Computed values

When SiGe (F-43m) with Mn on 3.12% of the Ge sites (7.3×10²⁰ cm⁻³) (ordered alloy, periodic array of neutral dopants, at the undoped r2SCAN lattice, no spin-orbit coupling) is calculated with HSE06 on r²SCAN geometries (remark: not checked against measurements; the valence band edge is ill-defined), the shift due to doping of the lowest-energy majority-spin level arising from the splitting of the valence band maximum (VBM) is -0.410 eV, the spectral weight (SW) of the lowest-energy majority-spin level arising from VBM splitting is 47 %, the doping-induced energy shift of the second-lowest VBM sublevel, majority spin is 0.716 eV and the spectral weight of the second-lowest-energy component of the split valence band maximum in the majority-spin channel is 50 %.